Computed values

crystal; theory; remark; result
film of Bi2MgO6(100) on HfO2(001) [Pbca]; r2SCAN+rVV10; -; "work of separation 2.31 J m⁻²; shortest distance across the interface 1.98 Å; interface dipole -0.292 eV"
interface between Pt(001) and KTaO3(110); r2SCAN+rVV10; this method failed a lab check: a work of adhesion's change between two substrates; "work of separation 1.12 J m⁻²; interfacial work of adhesion (bounded above by 2γ of the metal) 1.12 J m⁻²; θ_c 124 °"
P-6m2 MoC(10-10) on P42/mnm MgSb2O6(100); r2SCAN+rVV10; this method failed a lab check: work of separation; work of separation 2.00 J m⁻²
film of TaO2(100) on CuCrO2(11-20); r2SCAN+rVV10; this method failed a lab check: work of separation; work of separation 1.97 J m⁻²